Simulation summary

## wurtzite ZnO doped with 33.3% Mg on the cation sites, (0001) thin film, in-plane biaxial strain -2%, one Zn32Mg16O48 quasirandom supercell, homogeneous ferroelectric switching along the path through the planar h-BN-like configuration
PBEsol results
remark: not checked against measurements
energy barrier for polarization reversal: 302.9 meV per formula unit
ΔE between final and initial polarization states, E_final − E_initial, with dopants kept on their original sites: -0.1 meV per formula unit

## Gd,Ta-codoped polar orthorhombic Hf0.5Zr0.5O2 (Pca2₁) with 6.25% Gd and 6.25% Ta on the cation sites, unstressed, one Hf14Zr14Gd2Ta2O64 SQS, uniform polarization inversion, SA-type oxygen displacement across the cation planes, Pbcm structure on the path
r2SCAN+rVV10 results
remark: not checked against measurements
energy barrier for polarization reversal: 140.5 meV per formula unit
ΔE between final and initial polarization states, E_final − E_initial, with dopants kept on their original sites: 0.4 meV per formula unit
spontaneous polarization Ps (half the switched charge along c): 67.0 μC/cm2

## wurtzite AlN with Sc on 33.3% of the cation sites, with the dopants filling whole columns along c, stress-free, Al32Sc16N48 cell, uniform polarization reversal through the layered hexagonal structure
PBEsol results
remark: not checked against measurements
energy barrier for polarization reversal: 72.2 meV per formula unit
ΔE between final and initial polarization states, E_final − E_initial, with dopants kept on their original sites: 0.0 meV per formula unit

## Ce-doped polar orthorhombic HfO2 (Pca2₁) with Ce on 6.25% of cation sites, (001) film under 0% biaxial strain, one quasirandom Hf30Ce2O64 supercell, lowest of the unconstrained polarization-reversal paths found, 32 f.u. reversed
LDA results
remark: not checked against measurements
energy barrier for polarization reversal: 37.6 meV per formula unit

## wurtzite GaN doped with 33.3% Dy on the cation sites, σ = 0, Ga32Dy16N48 SQS (one configuration), lowest path found for P reversal of 48 f.u., no constraint on the path
LDA results
remark: not checked against measurements
energy barrier for polarization reversal: 60.5 meV per formula unit

## Ge-doped polar orthorhombic Hf0.5Zr0.5O2 (Pca2₁) with Ge on 6.25% of cation sites, (111) thin film, in-plane biaxial strain -2%, one Hf15Zr15Ge2O64 quasirandom supercell, homogeneous ferroelectric switching along the Pbcm path in which O²⁻ penetrates the cation planes
HSE06 on r2SCAN+rVV10 geometries results
remark: not checked against measurements
energy barrier for polarization reversal: 166.0 meV per formula unit

## FE o-phase HfO2 (Pca2_1) containing substitutional Al (12.5% of cations, filling adjacent bc cation planes in turn) and compensating O vacancies (3.12% of O sites), Pbcm-mediated uniform switching, O displaced through the metal planes, Hf28Al4O62 supercell, no external stress
PBEsol results
remark: not checked against measurements
energy barrier for polarization reversal: 183.5 meV per formula unit
ΔE between final and initial polarization states, E_final − E_initial, with dopants kept on their original sites: 43.2 meV per formula unit
spontaneous polarization Ps (half the switched charge along c): 82.1 μC/cm2

## HfO2 in the polar orthorhombic Pca2_1 structure with Y replacing 6.25% and Ti replacing 3.12% of the cations, charge-balanced by vacancies on 1.56% of the O sites, unstressed, one Hf29Y2TiO63 SQS, uniform polarization inversion, SA-type oxygen displacement across the cation planes, Pbcm structure on the path
HSE06 on r2SCAN+rVV10 geometries results
remark: not checked against measurements
energy barrier for polarization reversal: 178.8 meV per formula unit

## Mg/Ta co-substituted wurtzite AlN with cation-site fractions of 25% Mg and 12.5% Ta, (0001) film under +2% biaxial strain, one quasirandom Al30Mg12Ta6N48 supercell, lowest of the unconstrained polarization-reversal paths found, 48 f.u. reversed
r2SCAN results
remark: not checked against measurements
energy barrier for polarization reversal: 51.4 meV per formula unit

## polar orthorhombic (Pca21) ZrO2 with 12.5% Ce on the cation sites, the dopants clustered on neighbouring sites, stress-free Zr28Ce4O64 supercell, lowest-barrier unconstrained polarization reversal pathway found in 32 f.u.
LDA results
remark: not checked against measurements
energy barrier for polarization reversal: 13.0 meV per formula unit

## polar orthorhombic (Pca21) HfO2 with Sc on 6.25% of the cation sites, compensating vacancies on 1.56% of the O sites and uncompensated vacancies on 1.56% of the O sites, stress-free, one quasi-random Hf30Sc2O62 cell, uniform polarization reversal through the tetragonal structure
HSE06 on r2SCAN+rVV10 geometries results
remark: not checked against measurements
energy barrier for polarization reversal: 65.9 meV per formula unit

## HfO2 in the polar orthorhombic Pca2_1 structure with Gd replacing 12.5% and Ge replacing 6.25% of the cations, charge-balanced by vacancies on 3.12% of the O sites, unstressed, one Hf26Gd4Ge2O62 SQS, uniform polarization inversion, SA-type oxygen displacement across the cation planes, Pbcm structure on the path
r2SCAN results
remark: not checked against measurements; includes an atom's hop to another site
energy barrier for polarization reversal: 189.1 meV per formula unit
ΔE between final and initial polarization states, E_final − E_initial, with dopants kept on their original sites: 12.5 meV per formula unit
spontaneous polarization Ps (half the switched charge along c): 74.5 μC/cm2

## polar orthorhombic (Pca21) Hf0.5Zr0.5O2 with La on 6.25% of the cation sites and compensating vacancies on 1.56% of the O sites, (111) film at +1% biaxial strain, one quasi-random Hf15Zr15La2O63 cell, uniform polarization reversal with oxygen crossing the cation planes, through Pbcm
LDA results
remark: not checked against measurements
energy barrier for polarization reversal: 141.4 meV per formula unit
ΔE between final and initial polarization states, E_final − E_initial, with dopants kept on their original sites: 1.4 meV per formula unit
spontaneous polarization Ps (half the switched charge along c): 66.8 μC/cm2

## polar orthorhombic (Pca21) ZrO2, (001) film at 0% biaxial strain, lowest unconstrained path found for polarization reversal in 32 formula units
PBEsol results
remark: not checked against measurements
energy barrier for polarization reversal: 30.7 meV per formula unit

## Si-doped polar orthorhombic HfO2 (Pca2₁) with Si on 3.12% of cation sites, unstressed, one Hf31SiO64 SQS, uniform polarization inversion, SA-type oxygen displacement across the cation planes, Pbcm structure on the path
r2SCAN results
remark: not checked against measurements
energy barrier for polarization reversal: 192.7 meV per formula unit
ΔE between final and initial polarization states, E_final − E_initial, with dopants kept on their original sites: 0.1 meV per formula unit
spontaneous polarization Ps (half the switched charge along c): 74.9 μC/cm2

## wurtzite AlN with B on 8.33% of the cation sites, (0001) film at -1% biaxial strain, one quasi-random Al44B4N48 cell, lowest unconstrained path found for polarization reversal in 48 formula units
r2SCAN+rVV10 results
remark: not checked against measurements
energy barrier for polarization reversal: 89.3 meV per formula unit

## ZrO2 in the polar orthorhombic Pca2_1 structure with Al replacing 6.25% and Ga replacing 6.25% of the cations, charge-balanced by vacancies on 3.12% of the O sites, σ = 0, Zr28Al2Ga2O62 SQS (one configuration), lowest path found for P reversal of 32 f.u., no constraint on the path
LDA results
remark: not checked against measurements; the polar phase is strongly distorted; the saddle is unconfirmed
energy barrier for polarization reversal: 48.6 meV per formula unit

## Ca/Hf co-substituted wurtzite AlN with cation-site fractions of 4.17% Ca and 4.17% Hf, stress-free, one Al44Ca2Hf2N48 SQS, homogeneous ferroelectric reversal along the path through the layered-hexagonal nonpolar reference
PBEsol results
remark: not checked against measurements
energy barrier for polarization reversal: 168.2 meV per formula unit
ΔE between final and initial polarization states, E_final − E_initial, with dopants kept on their original sites: 6.3 meV per formula unit
spontaneous polarization Ps (half the switched charge along c): 127.5 μC/cm2

## polar orthorhombic (Pca21) Hf0.5Zr0.5O2 with La on 3.12% of the cation sites, Y on 3.12% of the cation sites and compensating vacancies on 1.56% of the O sites, stress-free, one quasi-random Hf15Zr15LaYO63 cell, uniform polarization reversal through the tetragonal structure
LDA results
remark: not checked against measurements
energy barrier for polarization reversal: 48.5 meV per formula unit
ΔE between final and initial polarization states, E_final − E_initial, with dopants kept on their original sites: 28.5 meV per formula unit
spontaneous polarization Ps (half the switched charge along c): 50.3 μC/cm2

## wurtzite AlN doped with 16.7% Gd on the cation sites, (0001) thin film, in-plane biaxial strain +1%, one Al40Gd8N48 quasirandom supercell, homogeneous ferroelectric switching along the path through the planar h-BN-like configuration
r2SCAN results
remark: not checked against measurements
energy barrier for polarization reversal: 371.2 meV per formula unit
ΔE between final and initial polarization states, E_final − E_initial, with dopants kept on their original sites: 5.9 meV per formula unit

## polar o-ZrO2 with 6.25% of the cations replaced by Gd and 1.56% of the O sites left vacant as compensation, (001) thin film, in-plane biaxial strain 0%, one Zr30Gd2O63 quasirandom supercell, homogeneous ferroelectric switching along the Pbcm path in which O²⁻ penetrates the cation planes
PBEsol results
remark: not checked against measurements
energy barrier for polarization reversal: 150.8 meV per formula unit
ΔE between final and initial polarization states, E_final − E_initial, with dopants kept on their original sites: 14.2 meV per formula unit
spontaneous polarization Ps (half the switched charge along c): 67.6 μC/cm2

## polar o-HfO2 with 3.12% of the cations replaced by Ba and 1.56% of the O sites left vacant as compensation, (001) epitaxial film, biaxial strain of -3%, alloy modelled by one Hf31BaO63 SQS, spatially uniform switching where the spacer layers turn polar and the polar layers turn into spacers
r2SCAN+rVV10 results
remark: not checked against measurements
energy barrier for polarization reversal: 110.3 meV per formula unit
ΔE between final and initial polarization states, E_final − E_initial, with dopants kept on their original sites: 45.8 meV per formula unit
spontaneous polarization Ps (half the switched charge along c): 58.9 μC/cm2

## Ge-doped polar orthorhombic ZrO2 (Pca2₁) with Ge on 6.25% of cation sites, (001) film under 0% biaxial strain, one quasirandom Zr30Ge2O64 supercell, lowest of the unconstrained polarization-reversal paths found, 32 f.u. reversed
LDA results
remark: not checked against measurements
energy barrier for polarization reversal: 7.4 meV per formula unit

## wz-Al0.75Sc0.25N with O impurities on 6.25% of anion lattice sites, compensated by vacancies on 2.08% of cation lattice sites, σ = 0, Al35Sc12N45O3 SQS (one configuration), lowest path found for P reversal of 48 f.u., no constraint on the path
LDA results
remark: not checked against measurements
energy barrier for polarization reversal: 69.5 meV per formula unit

## Lu,Ta-codoped polar orthorhombic Hf0.5Zr0.5O2 (Pca2₁) with 3.12% Lu and 3.12% Ta on the cation sites, fully relaxed, one Hf15Zr15LuTaO64 SQS, uniform switching through the tetragonal P4_2/nmc structure
r2SCAN+rVV10 results
remark: not checked against measurements
energy barrier for polarization reversal: 59.4 meV per formula unit
ΔE between final and initial polarization states, E_final − E_initial, with dopants kept on their original sites: -0.6 meV per formula unit
spontaneous polarization Ps (half the switched charge along c): 53.7 μC/cm2

## Hf0.75Zr0.25O2 in the polar orthorhombic phase (space group Pca2_1, No. 29) with uncompensated V_O on 3.12% of O sites, unstressed, one Hf24Zr8O62 SQS, uniform polarization inversion, SA-type oxygen displacement across the cation planes, Pbcm structure on the path
r2SCAN+rVV10 results
remark: not checked against measurements
energy barrier for polarization reversal: 139.2 meV per formula unit
ΔE between final and initial polarization states, E_final − E_initial, with dopants kept on their original sites: 1.9 meV per formula unit
spontaneous polarization Ps (half the switched charge along c): 66.5 μC/cm2

## polar o-Hf0.5Zr0.5O2 with 6.25% of the cations replaced by Sc and 1.56% of the O sites left vacant as compensation, (111) film under -3% biaxial strain, one quasirandom Hf15Zr15Sc2O63 supercell, lowest of the unconstrained polarization-reversal paths found, 32 f.u. reversed
PBEsol results
remark: not checked against measurements; the path passes a structure below both polar states; its saddle is one of uniform reversal
energy barrier for polarization reversal: 14.4 meV per formula unit

## wurtzite Al0.67Sc0.33N with La on 8.33% of the cation sites, (0001) film at +1% biaxial strain, one quasi-random Al28Sc16La4N48 cell, lowest unconstrained path found for polarization reversal in 48 formula units
HSE06 on r2SCAN+rVV10 geometries results
remark: not checked against measurements
energy barrier for polarization reversal: 54.6 meV per formula unit

## polar o-Hf0.5Zr0.5O2 with 3.12% of the cations replaced by Mg and 1.56% of the O sites left vacant as compensation, (111) thin film, in-plane biaxial strain -3%, one Zr16Hf15MgO63 quasirandom supercell, homogeneous ferroelectric switching along the Pbcm path in which O²⁻ penetrates the cation planes
HSE06 on r2SCAN+rVV10 geometries results
remark: not checked against measurements
energy barrier for polarization reversal: 147.5 meV per formula unit

## scandium-doped wurtzite AlN (25% of cation sites) with dopants filling consecutive basal planes in turn, stress-free conditions, Al36Sc12N48 computational cell, concerted polarization reversal of the whole cell via the layered hexagonal geometry
LDA results
remark: not checked against measurements
energy barrier for polarization reversal: 114.0 meV per formula unit
ΔE between final and initial polarization states, E_final − E_initial, with dopants kept on their original sites: -0.3 meV per formula unit

## Mg/Nb co-substituted wurtzite GaN with cation-site fractions of 33.3% Mg and 16.7% Nb, σ = 0, Ga24Mg16Nb8N48 SQS (one configuration), lowest path found for P reversal of 48 f.u., no constraint on the path
LDA results
remark: not checked against measurements
energy barrier for polarization reversal: 56.9 meV per formula unit

## polar o-ZrO2 with 6.25% of the cations replaced by Sc and 1.56% of the O sites left vacant as compensation, unstressed, one Zr30Sc2O63 SQS, uniform polarization inversion, SA-type oxygen displacement across the cation planes, Pbcm structure on the path
PBEsol results
remark: not checked against measurements
energy barrier for polarization reversal: 135.2 meV per formula unit
ΔE between final and initial polarization states, E_final − E_initial, with dopants kept on their original sites: 1.5 meV per formula unit
spontaneous polarization Ps (half the switched charge along c): 66.2 μC/cm2